First-principles data

[DFT (PBEsol)] LaMg6Al2 (P4/mmm): incompressibility = 46 GPa
[PET-OMAD-S (machine-learned potential)] trigonal CNSb2Ti4 (P-3m1): incompressibility = 150 GPa
[SevenNet-0 (machine-learned potential)] stannite Cu2GeHgTe4 (I-42m): incompressibility = 51 GPa
[SevenNet-0 (machine-learned potential)] Ba2InAsO6 (Fm-3m): incompressibility = 129 GPa
[r2SCAN meta-GGA] TaRu2Ti (Fm-3m): incompressibility = 251 GPa
[HSE06 hybrid DFT] CaCuRuGe2 (I-4m2): incompressibility = 98 GPa
[MACE-MPA-0 (machine-learned potential)] monoclinic CoNi2P6Si3 (C2): incompressibility = 76 GPa
[GFN1-xTB (tight binding)] orthorhombic AsB5N3P (Imm2): incompressibility = 260 GPa